{"formula": "second transition state in the aqueous oxidation of the In-P bond of In(OH)2(H2O)-PH2 (a cluster model of InP) by Cl2", "case": "3 further explicit waters, etchant at 1 mol/L, multistep oxidation; at this point: In-P breaks", "xc": "ωB97M-V/SMD//B3LYP-D4", "In-P Wiberg bond order (bond to the leaving group)": 0.17, "intrinsic atomic orbital charge on the central In [e]": 1.57, "intrinsic atomic orbital charge on the leaving P [e]": 0.37}
{"formula": "bare (110) face of RuAl", "case": "F atom (bonded to Mo, and to Al of the surface; F-Mo 2.09 Å, F-surface Al 1.85 Å; one of 2 alike) of intact adsorbed MoF6, coverage 1.00 per nm²", "xc": "r²SCAN ΔSCF on r²SCAN+rVV10 geometries", "remark": "not checked against measurements; partly dissociated, with a bond stretched by over 18%; at best metastable, as a reacted form is lower", "core-level F 1s binding-energy shift (relative to F bonded to Mo in gaseous MoF6, after adding the adsorbate-free surface's work function) [eV]": -3.61, "initial-state part of the F 1s shift (relative to F bonded to Mo in gaseous MoF6, after adding the adsorbate-free surface's work function) [eV]": -1.30, "final-state (screening) part of the F 1s shift (relative to F bonded to Mo in gaseous MoF6, after adding the adsorbate-free surface's work function) [eV]": -2.31}
{"formula": "the gas-phase dissociative ionization e⁻ + GaF3(OMe2) → GaF3⁺ + Me2O + 2 e⁻", "xc": "r²SCAN-D4//ωB97X-D3(BJ)", "remark": "not checked against measurements", "thermochemical threshold energy at 0 K [eV]": 14.79}
{"formula": "an O vacancy in amorphous InGaZnO4 (cooled at 270 K/ps)", "case": "168-atom sample no. 6, Fermi level at the conduction band minimum, against ½O2", "xc": "HSE06 (relaxed in HSE06)", "remark": "a learned potential made the glass; not checked against measurements", "formation energy at the most stable site (charge +2) [eV]": 2.04, "formation energy at the most stable site (charge 0) [eV]": 2.33}
{"formula": "fourth transition state in the aqueous cleavage of the Si-O bond of SiF3-OSi(NH2)3 (a cluster model of silicon oxynitride) by acid hydrolysis with H3O⁺", "case": "3 further explicit waters, etchant at 1 mol/L, associative path; at this point: Si-O breaks", "xc": "B3LYP-D4/C-PCM", "Si-O distance (bond to the leaving group) [Å]": 2.185, "magnitude of the imaginary frequency [cm-1]": 122}
{"formula": "O-adsorbed monolayer MoS2 at a coverage of 11.5 O nm⁻²", "case": "reaction 1/2 O2(g) → O(surface), 1.40 nm² cell", "xc": "RPBE//r²SCAN+rVV10", "remark": "not checked against measurements; a rebuilt layer, which a real surface needn't reach", "mean reaction energy (from zero up to this coverage) [eV]": -0.92, "mean reaction energy (from 8.6 per nm² up to this coverage) [eV]": -0.95}
{"formula": "one Re atom on a free-standing 1H-WS2 sheet with an isolated W vacancy", "xc": "r²SCAN+rVV10", "remark": "this method missed its lab check", "energy relative to bulk Re (at its deepest site) [eV]": -4.86, "energy relative to an adatom on the pristine sheet (at its deepest site) [eV]": -11.67}
{"formula": "alpha-cobalt", "case": "Zn substitutional", "xc": "RPBE", "remark": "this method missed its lab check", "lowest principal value of the elastic dipole (positive if it expands the crystal) [eV]": 2.6, "middle principal value of the elastic dipole (positive if it expands the crystal) [eV]": 2.6, "highest principal value of the elastic dipole (positive if it expands the crystal) [eV]": 3.1}